Computed values

We ran DFT-PBEsol on Ca4Bi2O (I4/mmm) (+3% uniaxial strain along [001]) and found that its mean transverse normal strain is -0.582 %.
When Ba3HfO9Ti2 (P4mm, tetragonal) ([001] axis strained uniaxially by -2%) is calculated with DFT-PBE, the mean transverse normal strain is 0.510 %.
We ran DFT-r2SCAN on SnSi4Ge5 (I-4) (+1.6% uniaxial strain along [001]) and found that its mean transverse normal strain is -0.412 %.
We ran DFT-PBEsol on Ga4InSb5 (R3m, rhombohedral) ([0001] axis strained uniaxially by -0.5%) and found that its mean transverse normal strain is 0.117 %.
We ran DFT-PBEsol on KMgN2Sc (P-4m2, tetragonal) ([001] axis strained uniaxially by +2.4%) and found that its mean transverse normal strain is -0.103 %.
When LiNbO3-type LiO3Ta ([11-20] axis strained uniaxially by +2%) is calculated with DFT-PBEsol, the mean transverse normal strain is -0.374 %.
When Ag2K2SeTe (P4mm, tetragonal) ([001] axis strained uniaxially by +0.8%) is calculated with DFT-PBEsol, the mean transverse normal strain is -0.249 %.
When SrBaHf2O6 (P4/mmm) (-1.5% uniaxial strain along [110]) is calculated with DFT (LDA), the mean transverse normal strain is 0.416 %.
When NSc3Se3 (P-62m, hexagonal) ([11-20] axis strained uniaxially by -1.5%) is calculated with DFT-PBEsol, the mean transverse normal strain is 0.389 %.
When CdSeTeZn (P3m1, trigonal) ([11-20] axis strained uniaxially by +1.6%) is calculated with DFT-PBEsol, the mean transverse normal strain is -0.531 %.
We ran DFT-PBEsol on AlGa5In2P8 (P3m1, trigonal) ([1-100] axis strained uniaxially by +2%) and found that its mean transverse normal strain is -0.456 %.
When Al2GaIn3N6 (P3m1, trigonal) ([0001] axis strained uniaxially by -2%) is calculated with DFT-PBEsol, the mean transverse normal strain is 0.589 %.
We ran DFT-PBE on As2In3P (P3m1, trigonal) ([0001] axis strained uniaxially by +2%) and found that its mean transverse normal strain is -0.419 %.
When Fe6NiPt (P4/mmm, tetragonal) ([110] axis strained uniaxially by -0.75%) is calculated with DFT-PBEsol, the mean transverse normal strain is 0.308 %.
When trigonal Te (P3221) (+1.6% uniaxial strain along [1-100]) is calculated with DFT-PBEsol, the mean transverse normal strain is -0.409 %.
We ran DFT-PBEsol on C5Si3Ti2 (P3m1, trigonal) ([0001] axis strained uniaxially by +1%) and found that its mean transverse normal strain is -0.232 %.